DFT results

LAK predicts that Pu2C3-type C3Y2 (uniaxial [001] strain of +2.4%) has an electronic density of states near the Fermi level (within about 0.4 eV) of 0.324 states/eV per atom.
HSEsol gives CsNa2Sb (space group R-3m, #166) a calculated band gap Eg of 0.88 eV.
HISS gives Cd3GaSr4 (space group Pmm2, #25) an electronic density of states near the Fermi level (within about 0.2 eV) of 0.630 states/eV per atom.
HSE06 gives post-perovskite MgO3Si (uniaxial [100] strain of -1.2%) a cell parameter a of 2.647 Å, a length of lattice vector b of 9.088 Å, a lattice parameter c of 6.654 Å, a mass density of 4.166 g/cm3, an average nearest-neighbor distance of 1.836 Å and a min. Si–1NN distance of 1.789 Å. Experiment gives unstrained MgO3Si (enstatite, Pbca) a density of 3.2 g/cm³ (approximate value).
r2SCAN predicts that HgIn4As4Se (space group R3m) (+2.25% shear strain between [0001] and [1-100]) has a calculated band gap Eg of 0.00 eV.
PBEsol gives HfTe4V2 (space group Cm, #8) a net magnetic moment μ of 0.00 Bohr magnetons per atom.
PBEsol gives NO3Zr6 (space group R3, #146) an electronic density of states near the Fermi level (within about 0.4 eV) of 0.415 states/eV per atom.
PBEsol predicts that Al5Co4Mo (space group P4/mmm, #123) (under biaxial strain of +1.2% in the (001) plane) has an electronic density of states near the Fermi level (within about 0.2 eV) of 0.669 states/eV per atom, a total energy per atom referenced to zero strain of 2.946 meV/atom and an average in-plane stress (tensile positive) of 3.351 GPa.
HSE06 predicts that CuK2Na2PdS4 (space group Cm, #8) has an electronic density of states near the Fermi level (within about 0.2 eV) of 0.230 states/eV per atom.
CHGNet 0.3.0 (machine-learned potential) gives O4TaTi (space group C2/m, #12) a volume of 13.2 Å³/atom.
PBEsol gives AtBaLiO6Sr (space group F-43m, #216) (remark: doubtful) a static dielectric constant of 27.4.
PET-OMat-S (machine-learned potential) gives AlGeIr2Mn2Ti2 (space group P-4m2, #115) a second-order elastic constant C44 of 108.8 GPa, a Poisson's ratio from the Hill-averaged bulk and shear moduli of 0.281, a longitudinal sound speed in the polycrystalline material of 5.811 km s⁻¹, a S-wave velocity of the polycrystalline material of 3.206 km s⁻¹ and a Debye temperature (elastic) of 445.7 K.
PET-MAD-S 1.6 (machine-learned potential) predicts that InGa3As3Sb (space group P3m1) (on the lattice of InGa3P3Sb) has a K0 of 84 GPa.
HISS predicts that MnPb3Ru4 (space group I4/mmm, #139) (under biaxial strain of +0.8% in the (001) plane) has an electronic density of states near the Fermi level (within about 0.4 eV) of 0.312 states/eV per atom and a largest local magnetic moment (spin contribution) of 4.470 μB.
r2SCAN gives In5Br4I (space group C2/m) (remark: doubtful) a conduction-band effective mass of 0.28 mₑ.
PBEsol gives CoGa8La2 (space group P4/mmm, #123) a formation energy from the elements of -0.47 eV atom⁻¹.
optPBE-vdW predicts that Fe7Ni (space group Pmmm) (-1.5% biaxial strain in the (001) plane) has an electronic density of states near the Fermi level (within about 0.2 eV) of 1.096 states/eV per atom, a spin polarisation in the vicinity of the Fermi level of -20.23 % and a largest local magnetic moment (spin contribution) of 2.617 μB.
r2SCAN gives PdSnU (space group P6/mmm, #191) a minimum optical phonon frequency ω_min at the Γ point (imaginary modes negative) of 75.87 cm^-1.
LDA predicts that C12H12S4 (space group P21/c) (at 3 GPa) has a hole eff. mass (directional harmonic avg.) of 0.592 mₑ.
HSE06 predicts that FeCl2 (space group P21) (remark: not the ground state) has a largest local magnetic moment (spin contribution) of 3.683 μB. In the lab, FeCl2 (hexagonal, R-3m) shows an ordered moment of 4.4 μB (for Fe, neutron diffraction).
r2SCAN+rVV10 predicts that SSb2Se2 (space group R3m, #160) has a volume of 26.2 Å³/atom.
HSE06 predicts that Co4Fe3Ni (space group P-4m2, #115) (at a pressure of 6 GPa) has a calculated band gap Eg of 0.00 eV.
r2SCAN predicts that Al2IrMg4Pt (space group P-6m2, #187) (at a pressure of 6 GPa) has an optical reflectance for 589 nm light of 42.96 %, a 589 nm refractive index of 2.771, an optical extinction coefficient at a wavelength of 589 nm of 2.283 and an optical extinction coefficient at a wavelength of 193 nm of 1.760.
r2SCAN predicts that C15 PuNi2 (space group Fd-3m) has a spin polarisation in the vicinity of the Fermi level of 70.40 % and a largest local magnetic moment (spin contribution) of 4.880 μB.